r2SCAN+rVV10 gives a Ru atom (in O3Ru; bonded to 3 O, and to 2 Ru of the surface) of reacted RuO4 (split into O2Ru (on Al and Ru) and 2 × O (on Al and Ru)) on bare RuAl (110) substrate (adsorbed at an areal density of 1.00/nm²) (remark: other products may be lower) a shortest bond length Ru-O of 1.67 Å, a longest bond length Ru-O of 2.28 Å, a shortest bond length Ru-Ru (to the surface) of 2.41 Å, a longest bond length Ru-Ru (to the surface) of 2.57 Å and a height above the adsorbate-free surface's top heavy atom of 2.0 Å.
r2SCAN+rVV10 predicts that a Ru atom (bonded to 4 O, and to N of the surface) of intact adsorbed RuO4 on amorphous Si<sub>3</sub>N<sub>4</sub> with areal densities of 4.3 × 10¹⁴ NH<sub>2</sub>/cm² and 4.3 × 10¹⁴ NH/cm² (adsorbed at an areal density of 0.86/nm²) (remark: one small patch, and a learned potential made the glass; the surface is metastable, as it has a lower form; a bond of the surface opens) has a shortest bond length Ru-O of 1.70 Å, a longest bond length Ru-O of 1.96 Å, a bond length Ru-N (to the surface) of 2.36 Å and a height above the adsorbate-free surface's top heavy atom of 0.3 Å.
r2SCAN+rVV10 gives a Ru atom (bonded to 4 O, and to 2 O of the surface) of intact adsorbed RuO4 on HfO<sub>2</sub>(-111) (monoclinic, hydroxylated, 2.3 terminal OH nm⁻² + 2.3 bridging OH nm⁻²) (adsorbed at an areal density of 0.76/nm²) a shortest bond length Ru-O of 1.68 Å, a longest bond length Ru-O of 1.81 Å, a shortest bond length Ru-O (to the surface) of 2.14 Å, a longest bond length Ru-O (to the surface) of 2.30 Å and a height above the adsorbate-free surface's top heavy atom of 0.8 Å.
r2SCAN+rVV10 gives a Ru atom (bonded to 4 O, and to O of the surface) of intact adsorbed RuO4 on dried amorphous SiO2, with strained, exposed Si and 1.4 free OH per nm² (coverage 0.69 per nm²) (remark: one small patch, and a learned potential made the glass; the surface is metastable, as it has a lower form) a shortest bond length Ru-O of 1.67 Å, a longest bond length Ru-O of 1.80 Å, a bond length Ru-O (to the surface) of 2.29 Å and a height above the adsorbate-free surface's top heavy atom of 0.4 Å.